Computed values

With PBEsol+D3, we obtain for Ca2Bi2AlBO8 (#8) (remark: doubtful) a hole effective mass (harmonic mean over directions) of 1.499 m_0.

With r2SCAN meta-GGA, we obtain for PoAlGaS4 (I-4) a hole effective mass (harmonic mean over directions) of 0.963 m_0, a highest Γ-point phonon frequency of the simulation cell of 474.6 cm⁻¹ and an enthalpy of mixing ΔH_mix from the I4/m end members PoAl2S4 and PoGa2S4 of 2.083 meV/atom.

With r2SCAN+D3(BJ), we obtain for Ca2CdSeO6 (R-3) (remark: doubtful) a hole effective mass (harmonic mean over directions) of 2.518 m_0.

Calculations on TaNb3Co4Ge4 (P-43m) with DFT (PBEsol) (remark: doubtful) yield a hole effective mass (harmonic mean over directions) of 0.595 m_0.

With SCAN+rVV10, we obtain for In2AlNP2 (I-4m2) a hole effective mass (harmonic mean over directions) of 0.183 m_0.

Calculations on HgAsAlSeTe3 (#1) with PBEsol+D3(BJ) (remark: doubtful) yield a hole effective mass (harmonic mean over directions) of 0.859 m_0.

With r2SCAN+D3(BJ), we obtain for In4TeSe2S (#6) a hole effective mass (harmonic mean over directions) of 0.254 m_0.

Calculations on AsSBr (#186) with rev-vdW-DF2 yield a hole effective mass (harmonic mean over directions) of 1.031 m_0, a shear modulus (VRH average) of 14.74 GPa, a Young's modulus (Voigt–Reuss–Hill average) of 37.64 GPa, an elastic stiffness coefficient c11 of 78.05 GPa and an elastic stiffness coefficient c12 of 31.79 GPa.

With TASK, we obtain for Ba2Y2Ag2S4TeSe (Amm2) (remark: doubtful) a hole effective mass (harmonic mean over directions) of 0.682 m_0.

With DFT (PBEsol), we obtain for Cd2Zn3S3Te2 (Cm) a hole effective mass (harmonic mean over directions) of 0.429 m_0.

With r2SCAN+D3(BJ)-ATM, we obtain for HfTi2SiO8 (#35) a hole effective mass (harmonic mean over directions) of 2.167 m_0.

With DFT (PBEsol), we obtain for ordered GaP0.8Sb0.2 (#44) a hole effective mass (harmonic mean over directions) of 0.273 m_0, a shear modulus (VRH average) of 47.34 GPa, a Young's modulus (Voigt–Reuss–Hill average) of 117.6 GPa, a Poisson's ratio (Hill) of 0.242 and a calculated Vickers hardness (empirical relation) of 7.148 GPa.

Calculations on ordered Ge0.2Si0.8C (#156) with GFN1-xTB (tight binding) yield a hole effective mass (harmonic mean over directions) of 0.881 m_0.

Calculations on SnGe2Si3N8 (#166) with GLLB-SC (remark: doubtful) yield a hole effective mass (harmonic mean over directions) of 1.104 m_0.

With DFT (PBEsol), we obtain for BaSrHf3S8 (#8) (remark: doubtful) a hole effective mass (harmonic mean over directions) of 1.638 m_0.

With mTASK, we obtain for CsLiSe (P4/nmm) (remark: doubtful) a hole effective mass (harmonic mean over directions) of 1.266 m_0.

Calculations on BaAg2SiS2Te2 (#5) with DFT (PBEsol) yield a hole effective mass (harmonic mean over directions) of 0.409 m_0.

Calculations on Al3GaS2Te4 (P1) with optB88-vdW yield a hole effective mass (harmonic mean over directions) of 0.531 m_0.

With N12, we obtain for Mg3AsCl3 (#221) a hole effective mass (harmonic mean over directions) of 0.631 m_0, a shear modulus (VRH average) of 34.90 GPa, a Young's modulus (Voigt–Reuss–Hill average) of 85.74 GPa, an elastic stiffness coefficient c11 of 102.5 GPa and an elastic stiffness coefficient c12 of 27.66 GPa.

Calculations on GaB2P3 (#44) with DFT-LDA yield a hole effective mass (harmonic mean over directions) of 0.281 m_0.

Calculations on Sr3Zn2O5 (#71) with HSE06 hybrid DFT (remark: doubtful) yield a hole effective mass (harmonic mean over directions) of 1.774 m_0.

Calculations on Ag2MnSnS4 (#121) with r2SCAN meta-GGA (remark: doubtful) yield a hole effective mass (harmonic mean over directions) of 1.439 m_0.

With MS1, we obtain for LaYTl2S4 (#10) a hole effective mass (harmonic mean over directions) of 0.401 m_0.

Calculations on LaPbO2Br (#107) with DFT (PBEsol) yield a hole effective mass (harmonic mean over directions) of 2.321 m_0, a shear modulus (VRH average) of 21.97 GPa, a Young's modulus (Voigt–Reuss–Hill average) of 54.40 GPa, an elastic stiffness coefficient c11 of 102.6 GPa and an elastic stiffness coefficient c12 of 44.45 GPa.